Simulation summary

La2PPd6 (#166), (0001) face, slab thickness = 17.0 Å
functional: r2SCAN+SOC
vacuum work function: 4.11 eV

In4GaAlN6 (R3), neutral In vacancy (site 2 of 2), 24-atom cell
functional: PBEsol
total spin magnetic moment of the cell: 2.999 μB
largest on-site spin moment: 0.522 μB

PbSnTi6 (#38)
functional: HSE06
calculated band-gap energy: 0.00 eV

BaCuIr (#12), (100) face, slab thickness = 15.9 Å
functional: r2SCAN+SOC
vacuum work function: 2.44 eV

Al3Ca2Rh (#194), (10-10) face, slab thickness = 9.6 Å
functional: HSE06
remark: doubtful: it includes the strain energy of another functional's geometry
specific surface energy: 0.93 J m⁻²

SrRuIrO6 (P312), neutral O interstitial, 27-atom cell
functional: LDA
total spin magnetic moment of the cell: 2.997 μB
largest on-site spin moment: 0.912 μB

BeCdSe2 (I-42d), (110) surface, 6.0 Å film
functional: HSEsol
conduction band minimum below the vacuum level: 3.46 eV

zinc-blende GaSb (F-43m), Pt substituting for Ga, 1 in 16
functional: BEEF-vdW
remark: doubtful
substitution energy: 0.46 eV